Computed values

## m-HfO<sub>2</sub>, O–Nb complex (O<sub>i</sub>–Nb<sub>Hf</sub>), charge 0, spin 1/2, about C1 symmetry, nucleus: Hf with 7 O at 2.05 to 2.26 Å, 3.12 Å from the atom with the most spin
r2SCAN on HSE06 geometries results
remark: this charge is never the stable one; the isotropic part lacks core polarization
isotropic hyperfine coupling constant of ¹⁷⁷Hf: -10.8 MHz
¹⁷⁷Hf dipolar HFC A<sub>dip</sub> (A∥ = A<sub>iso</sub> + 2A_dip): -0.38 MHz

## ordered Hf<sub>0.5</sub>Zr<sub>0.5</sub>O<sub>2</sub> (space group Pc), Ta–Al complex (Ta<sub>Hf</sub>–Al<sub>Zr</sub>), polar orthorhombic phase, Hf and Zr in alternate (001) planes, charge +1, spin 1/2, about C1 symmetry, nucleus: Hf with 7 O at 2.01 to 2.32 Å, 2.32 Å from the atom with the most spin
HSE06 results
remark: hardly checked against measurements for such a metal; a lower, rearranged state exists; the isotropic part lacks core polarization
isotropic hyperfine coupling constant of ¹⁷⁷Hf: -10.9 MHz
¹⁷⁷Hf dipolar HFC A<sub>dip</sub> (A∥ = A<sub>iso</sub> + 2A_dip): -0.20 MHz